## AsSeBr in R3m, rhombohedral
PBEsol+D3(BJ) results
orientationally averaged effective hole mass (harmonic average): 0.644 m_e

## BeCu2Br4 in I-42m, tetragonal
TM results
orientationally averaged effective hole mass (harmonic average): 1.220 m_e

## FrRbKNaOBr2 in Imm2, orthorhombic
DFT (PBEsol) results
remark: doubtful
orientationally averaged effective hole mass (harmonic average): 2.345 m_e

## CsMgAuSeS in C2/m, monoclinic
DFT (PBEsol) results
remark: doubtful
orientationally averaged effective hole mass (harmonic average): 0.459 m_e